DFT results

1. orthorhombic Ga2AsBr in No. 31: rev-vdW-DF2 (remark: doubtful) average electron effective mass 0.23 m_e
2. trigonal zirconium tin selenide ZrSn3Se8 in No. 164, 2D sheet, 2 layers: r²SCAN+D3(BJ) average electron effective mass 0.30 m_e
3. InGaS2 in P-3m1, sheet, 1 layer: PBE+D3 average electron effective mass 0.22 m_e
4. trigonal TiSiC2 in No. 156: DFT (PBE) (remark: doubtful) average electron effective mass 0.68 m_e
5. MoSeTe in P-3m1: DFT (PBEsol) average electron effective mass 0.59 m_e
6. tetragonal cadmium mercury telluride Cd4HgTe5 in No. 82: DFT (PBEsol) average electron effective mass 0.03 m_e
7. AlGaCl6 in C2: PBE+D4 (remark: doubtful) average electron effective mass 0.96 m_e
8. orthorhombic ZnCd3TeSe3 in No. 38: AM05 average electron effective mass 0.07 m_e